Simulation summary

[RPBE] F diffusion along the Σ11 (113)[1-10] symmetric tilt grain boundary in bcc Mo (remark: the same calculation in r2SCAN missed its lab check): segregation energy referenced to the solute's lowest-energy site in bulk Mo (negative values favor segregation) = -2.47 eV